DFT results

## perovskite compound NaTaO$_3$, P21/c film in (111) orientation, strained +2% along both in-plane directions, a ≤ b ≤ c in the pseudocubic basis
PBEsol on r2SCAN+rVV10 geometries results
remark: not checked against measurements
mean Born effective charge of Na along a: 1.09 e
mean Born effective charge of Na along b: 1.09 e
mean Born effective charge of Na along c: 1.10 e
mean Born effective charge of Ta along a: 8.39 e
mean Born effective charge of Ta along b: 8.39 e
mean Born effective charge of Ta along c: 8.41 e